GGA-PBE run on ordered Mg0.5Zn0.5Se, (11-20) film, about 8 Å thick ({110} on the underlying cubic axes) finished: calculated smallest direct gap = 2.324 eV
GGA-PBEsol run on rock-salt BaTe in Fm-3m, (110) surface, 22.6 Å film finished: electron affinity = 2.76 eV [observed: BaTe (cubic, Fm-3m): electron affinity 1.43 eV (298 K)]
MACE-MPA-0 (machine-learned potential) run on eta-N3Ta2(1 0 0) slab, 8.2 Å film finished: surface energy = 1.76 J/m²
GGA-PBE run on Cd3SSeTe(1 0 0) slab in Imm2, 8.9 Å film finished: mean distance to the nearest neighbour = 2.616 Å, distance between the film's outermost nuclei = 7.131 Å, shortest distance between two atoms = 2.519 Å
revPBE run on Li2PbIn in P4/mmm finished: density of states within about 0.4 eV of the Fermi level = 0.331 states/eV per atom
PW91 run on SiC in I-4m2, P substituting for C, under +1% of biaxial strain in the (001) plane, 1 in 16 (remark: doubtful: it includes the strain energy of another functional's geometry) finished: substitution energy = 1.97 eV
LDA run on ordered Zr0.5Ti0.5Si2 in Amm2 finished: density of states within about 0.4 eV of the Fermi level = 0.264 states/eV per atom
r²SCAN run on O2V(R), (1 0 0)-oriented surface, 9.1 Å film (remark: doubtful) finished: density of states within about 0.2 eV of the Fermi level = 0.683 states/eV per atom
WC run on PbSn in Pmma (remark: doubtful: it includes the strain energy of another functional's geometry) finished: energy of formation = 0.17 eV per atom
GGA-PBE run on ordered TaAs0.5P0.5 in Imm2 (remark: without LO-TO splitting) finished: top optical phonon = 376 cm⁻¹
GGA-PBE run on fcc Ag(0 0 1) slab, 6.2 Å film (remark: doubtful: it includes the strain energy of another functional's geometry) finished: surface energy = 0.80 J/m² [observed: Ag (Fm-3m): mean surface energy 1.14 J/m² (crystal-vapor)]
LDA run on LiMg7 in P-6m2, neutral Mg on the Li site (MgLi), under +0.5% of biaxial strain in the (0001) plane, 48-atom cell, Li-rich (remark: doubtful: it includes the strain energy of another functional's geometry) finished: defect formation energy = 0.09 eV
GGA-PBEsol run on BGeLiO4(1 0 0) slab in I-4, 4.5 Å film finished: mean distance to the nearest neighbour = 1.570 Å, distance between the film's outermost nuclei = 4.170 Å, shortest distance between two atoms = 1.337 Å
r²SCAN run on Ca3S2Se(11-20) slab in P-6m2, 6.0 Å film finished: calculated band gap = 2.23 eV
PET-OMat-S (machine-learned potential) run on ordered GaP0.5As0.5(11-20) slab in R3m, 3.9 Å film finished: surface energy = 0.49 J/m²
GGA-PBE run on RuNiGeSi in P21/m finished: lattice constant a = 5.467 Å, lattice constant b = 3.136 Å, lattice constant c = 6.468 Å, density = 7.801 g/cm³, mean distance to the nearest neighbour = 2.378 Å, β of the conventional cell = 90.21 °
PET-OMAD-S (machine-learned potential) run on Hg3ZnSe2Te2 in Cm finished: shear modulus (Hill average) = 14.57 GPa, Young's modulus (Hill average) = 39.59 GPa, Poisson's ratio (Hill average) = 0.358, longitudinal speed of sound in a polycrystal = 2.965 km/s, transverse speed of sound in a polycrystal = 1.393 km/s, elastic Debye temperature = 150.5 K
r²SCAN run on Co3Al8 in C2/m, (100) surface, 8.1 Å film finished: density of states within about 0.2 eV of the Fermi level = 0.397 states/eV per atom
LDA run on ordered W0.5Mo0.5B2 in R3m, substitutional C on the B site (CB) (site 3 of 4), 25% C finished: density of states within about 0.4 eV of the Fermi level = 0.407 states/eV per atom
PBE+D3(BJ) run on ordered In0.5Ga0.5Sb(11-20) slab in P3m1, 8.9 Å film finished: ionization potential = 4.63 eV
revTPSS run on NbS2Sn in P6_3/mmc, substitutional Al on the Sn site (AlSn), 1 in 8 (remark: doubtful: it includes the strain energy of another functional's geometry) finished: substitution energy = 0.52 eV
HSE06@PBE run on ordered BiSbSe1.5Te0.25S1.25 in Pm finished: calculated band gap = 0.59 eV
GGA-PBEsol run on LiN3Na2O6(0 1 0) slab in Imm2, 10.3 Å film finished: ionization potential = 5.18 eV
GGA-PBE run on ordered W0.75Mo0.25Si2(0 1 0) slab in Cmmm, 3.9 Å film finished: density of states within about 0.2 eV of the Fermi level = 1.124 states/eV per atom